First-principles data

r2SCAN run on GaAs (gallium monoarsenide), Y on the Ga site, lowest-energy structure taken separately for each charge finished: isotropic principal value of the elastic dipole (positive if it expands the crystal) (charge 0) = 9.5 eV
DD-r2SCAN run on zincblende Si0.5Ge0.5, Tc on the Si site, ordered alloy, lowest-energy configuration for each charge state (remark: not checked against measurements) finished: isotropic principal value of the elastic dipole (positive if it expands the crystal) (charge -1, Fermi level at the valence band top) = 1.1 eV
DD-r2SCAN run on AlAs (aluminium arsenide), Be on the Al site, lowest-energy structure taken separately for each charge (remark: not checked against measurements) finished: isotropic principal value of the elastic dipole (positive if it expands the crystal) (charge -1, Fermi level at the valence band top) = -5.1 eV
DD-r2SCAN run on Si (elemental silicon), complex of substitutional Ga and substitutional Se, lowest-energy structure taken separately for each charge finished: isotropic principal value of the elastic dipole (positive if it expands the crystal) (charge +1, Fermi level at the valence band top) = 4.8 eV
RPBE run on cubic tantalum(IV) carbide, P on the Ta site (remark: not checked against measurements) finished: isotropic principal value of the elastic dipole (positive if it expands the crystal) = -6.0 eV
HSE06 run on cubic boron monoarsenide, Sn on the B site, lowest-energy structure taken separately for each charge (remark: not checked against measurements) finished: isotropic principal value of the elastic dipole (positive if it expands the crystal) (charge 0) = 21.3 eV
HSE06 run on CdTe (cadmium(II) telluride), W on the Cd site, lowest-energy structure taken separately for each charge (remark: not checked against measurements) finished: isotropic principal value of the elastic dipole (positive if it expands the crystal) (charge +2, Fermi level at the valence band top) = 1.8 eV
r2SCAN run on GaP (gallium monophosphide), Zr on the Ga site, lowest-energy structure taken separately for each charge (remark: not checked against measurements) finished: isotropic principal value of the elastic dipole (positive if it expands the crystal) (charge -1, Fermi level at the valence band top) = 6.8 eV
PBEsol run on rocksalt zirconium(III) nitride, Nb on the Zr site (remark: not checked against measurements) finished: isotropic principal value of the elastic dipole (positive if it expands the crystal) = -4.6 eV
HSE06 run on ZnTe (zinc telluride), Ti on the Zn site, lowest-energy structure taken separately for each charge (remark: not checked against measurements) finished: isotropic principal value of the elastic dipole (positive if it expands the crystal) (charge 0) = 3.3 eV
r2SCAN run on cubic diamond (carbon), substitutional Mo, lowest-energy structure taken separately for each charge finished: isotropic principal value of the elastic dipole (positive if it expands the crystal) (charge 0) = 40.8 eV
RPBE run on Au (gold), substitutional Zr (remark: the same calculation in PBEsol missed its lab check) finished: isotropic principal value of the elastic dipole (positive if it expands the crystal) = 2.4 eV